[PBEsol] Cs₂MnF₂Cl₄ in I4/mmm (remark: doubtful): hole effective mass (harmonic mean over directions) = 1.408 mₑ
[PBEsol] Fe₃AlB₄ in Pmmm: volume = 8 Å^3/atom
[r2SCAN] NaCa2Ga4 in Immm, -1.5% biaxial strain in the (100) plane: volume = 24 Å^3/atom
[r2SCAN+D3(BJ)] HfPtS₄ in P1, at 3 GPa: electron effective mass = 0.67 mₑ
[HSE06] Zr₃TiSe₈ in Cmmm, uniaxial [010] strain of +3%, laterally clamped: calculated smallest direct gap = 0.647 eV, E(ε) − E(0) = 9.885 meV per atom, stress along the uniaxial loading direction (positive for tension) = 4.056 GPa
[PBEsol] Zr₃Co₃Zn₂Hg in Amm2, Amm2 site ordering, fraction of unlike pairs = 33%: near-Fermi-level density of states (DOS, window half-width ≈ 0.4 eV) = 0.809 states/eV per atom, spin polarization near the Fermi level = -2.11 %, maximum site-projected spin moment = 0.340 μ_B
[r2SCANh] Ba2TlSbO6 in Fm-3m: calculated VBM–CBM gap = 1.0 eV
[PBEsol] CaSb₂RuO₆ in R3, -3% axial strain in the [0001] direction: average Poisson strain = 0.319 %
[PET-OMat-S (machine-learned potential)] Nb₅CrMn₄ in P4/mmm, -1.5% biaxial strain parallel to (001): volume = 14 Å^3/atom
[DD-r2SCANH] AgH₂OCl in Pmma: calculated VBM–CBM gap = 4.3 eV
[HSE06+D3] Mo₃Se₄Te₂ in P3m1, at 2 GPa: lattice parameter a = 3.310 Å, lattice parameter c = 20.12 Å, mass per unit volume = 7.470 g/cm^3, mean nearest-neighbor separation = 2.563 Å, shortest Te–neighbor distance in the first coordination shell = 2.664 Å, longest Te bond length in the first coordination shell = 2.664 Å
[LDA] isoferroplatinum (FePt₃), +0.8% biaxial strain parallel to (001) (remark: not the ground state): avg. in-plane stress (+ = tension) = 2.517 GPa